Calculated properties

PET-OMat-S (machine-learned potential) predicts that the (001) surface of Zr2GeSi3 (C2/m) (7.4 Å film) has a surface energy of 1.37 J/m².

PBEsol+D3 predicts that Ga2Al3AsSb4 (R3m) (remark: doubtful: it includes the strain energy of another functional's geometry) has an energy of formation of -0.15 eV per atom.

DFT (PBE) predicts that titanium(IV) oxide (0 1 0) (Pnma) (film 7.5 angstroms in thickness) has a mean distance to the nearest neighbour of 1.826 Å, a distance between the film's outermost nuclei of 6.082 Å and a shortest distance between two atoms of 1.820 Å.

DFT-LDA gives O₄RuTi (Cmmm) a density of states within about 0.4 eV of the Fermi level of 0.618 states/eV per atom, a spin polarisation near the Fermi level of -21.95 % and a largest spin moment on one atom of 0.659 μB.

WC gives AsBrZn₂ (11-20) (R3m) (film 10.1 angstroms in thickness) an electron affinity of 4.19 eV.

DFT (PBEsol) gives a neutral Pb vacancy in Ag5Pb2O6 (P-31m) (26-atom cell) (remark: doubtful) a density of states within about 0.4 eV of the Fermi level of 0.432 states/eV per atom.

PET-MAD-S 1.6 (machine-learned potential) gives CaF₈Mg₃ (Pm-3m) (remark: doubtful: the cell and its end members may not have kept one structure) an energy of mixing from CaF2 and MgF2 in the Fm-3m structure of 38.08 meV/atom.

SevenNet-l3i5 (machine-learned potential) gives the Cd_In defect in ordered In₀.₂₅Al₀.₇₅N (P3m1) (substitution level 1/4) a substitution energy of 1.67 eV.